First-principles data

Q: What does HSE06//r²SCAN+rVV10 give for the removal of one surface atom as SiCl2(g) on HCl-covered Si(111)-(2×2) adatom–rest-atom reconstruction (5.9 HCl per nm², starting from the bare surface) (surface area of 1.53 nm² per cell) (remark: not checked against measurements; a rebuilt layer, which a real surface needn't reach; an upper bound)?
A: The E_removal (easiest site found, any ligands from the surface) is 1.55 eV.

Task: estimate the r²SCAN+rVV10 result for the removal of one surface atom as H2O(g) on initially bare anatase TiO2(001), after adsorbing 3.1 HF per nm² (1.28 nm² cell) (remark: not checked against measurements; a rebuilt layer, which a real surface needn't reach; an upper bound; the starting surface has a lower form).
Answer: E_removal (easiest site found, any ligands from the surface) 1.07 eV

Task: estimate the r²SCAN+rVV10 result for the removal of one surface atom as WOF4(g) on (2×1) O/W(110) surface (1/2 ML O in 3-fold hollows) with an additional 21.2 adsorbed F per nm² (surface area of 1.13 nm² per cell) (remark: not checked against measurements; a rebuilt layer, which a real surface needn't reach; an upper bound).
Answer: E_removal (easiest site found, any ligands from the surface) 0.60 eV

Task: estimate the RPBE//r²SCAN+rVV10 result for the removal of one surface atom as NH3(g) on amorphous Si2N2O with 1.7 NH2, 3.4 OH and 3.4 NH per nm², after adsorbing 6.8 HF per nm² (surface area of 1.18 nm² per cell) (remark: not checked against measurements; a rebuilt layer, which a real surface needn't reach; an upper bound; one patch of a glass that a learned potential made; the starting surface has a lower form).
Answer: E_removal (easiest site found, any ligands from the surface) 0.26 eV

Task: estimate the RPBE//r²SCAN+rVV10 result for the removal of one surface atom as SiH(g) on initially bare 4H-SiC(11-20), after adsorbing 1.9 H per nm² (1.07 nm² cell) (remark: not checked against measurements; an upper bound).
Answer: E_removal (easiest site found, any ligands from the surface) 8.07 eV

Task: estimate the rev-vdW-DF2//r²SCAN+rVV10 result for the removal of one surface atom as ZrI(g) on ZrN(100) slab, initially bare, with I surface coverage of 7.2 atoms per square nanometre (surface area of 0.84 nm² per cell) (remark: not checked against measurements; an upper bound).
Answer: E_removal (easiest site found, any ligands from the surface) 8.00 eV

Task: estimate the RPBE//r²SCAN+rVV10 result for the removal of one surface atom as WO2F2(g) on initially clean m-WO3(001) with an adsorbed HF density of 5.5 × 10¹⁴ cm⁻² (surface area of 1.08 nm² per cell) (remark: not checked against measurements; an upper bound).
Answer: E_removal (easiest site found, any ligands from the surface) 1.25 eV

Task: estimate the RPBE//r²SCAN+rVV10 result for the removal of one surface atom as SiBr4(g) on initially bare β-Si3N4(10-10), after replacing 2.3 N per nm² by 3 Br each (1.32 nm² cell) (remark: not checked against measurements; a rebuilt layer, which a real surface needn't reach; an upper bound).
Answer: E_removal (easiest site found, any ligands from the surface) 3.49 eV

Q: What does r²SCAN+rVV10 give for the removal of one surface atom as H2O(g) on restructured surface of fluorine-containing amorphous HfO2 following uptake of 5.0 HF per nm² (surface area of 1.20 nm² per cell) (remark: not checked against measurements; a rebuilt layer, which a real surface needn't reach; an upper bound; one patch of a glass that a learned potential made)?
A: The E_removal (easiest site found, any ligands from the surface) is 1.45 eV.

Task: estimate the RPBE//r²SCAN+rVV10 result for the removal of one surface atom as AuO(g) on clean Au(111) surface after uptake of 6.9 O atoms/nm² (surface area of 0.87 nm² per cell) (remark: not checked against measurements; a rebuilt layer, which a real surface needn't reach; an upper bound).
Answer: E_removal (easiest site found, any ligands from the surface) 2.99 eV

Task: estimate the r²SCAN+rVV10 result for the removal of one surface atom as H2O(g) on initially bare tetragonal SrTiO3(001), SrO-ended, after adsorbing 14.9 HCl per nm² (1.21 nm² cell) (remark: not checked against measurements; a lower structure may exist; a rebuilt layer, which a real surface needn't reach; an upper bound).
Answer: E_removal (easiest site found, any ligands from the surface) 0.94 eV

Q: What does RPBE//r²SCAN+rVV10 give for the removal of one surface atom as AlBr3(g) on initially clean α-Al2O3(0001) surface with 2.9 O atoms per nm² each replaced by 2 Br (surface area of 1.37 nm² per cell) (remark: not checked against measurements; a rebuilt layer, which a real surface needn't reach; an upper bound)?
A: The E_removal (easiest site found, any ligands from the surface) is 3.22 eV.

Q: What does r²SCAN+rVV10 give for the removal of one surface atom as GeO(g) on Ge(110) with a full H monolayer, one per outermost Ge, plus 8.8 adsorbed O per nm² (surface area of 1.36 nm² per cell) (remark: not checked against measurements; an upper bound)?
A: The E_removal (easiest site found, any ligands from the surface) is 4.34 eV.

Q: What does HSE06//r²SCAN+rVV10 give for the removal of one surface atom as CO(g) on diamond(111), with one H on each top C atom, after adsorbing 2.3 O per nm² (surface area of 0.88 nm² per cell) (remark: not checked against measurements; an upper bound)?
A: The E_removal (easiest site found, any ligands from the surface) is 5.01 eV.

Task: estimate the r²SCAN+rVV10 result for the removal of one surface atom as GeH(g) on initially bare Si0.5Ge0.5(100), with buckled dimers (p(2×2)), after adsorbing 3.3 H per nm² (1.23 nm² cell) (remark: not checked against measurements; an upper bound; one random arrangement of the alloy).
Answer: E_removal (easiest site found, any ligands from the surface) 5.92 eV

Q: What does rev-vdW-DF2//r²SCAN+rVV10 give for the removal of one surface atom as NO(g) on initially bare cubic TaN(100), after adsorbing 7.8 O per nm² (0.77 nm² cell) (remark: not checked against measurements; a rebuilt layer, which a real surface needn't reach; an upper bound; r2SCAN+rVV10's magnetism here may be an artefact; the starting surface has a lower form)?
A: The E_removal (easiest site found, any ligands from the surface) is 9.06 eV.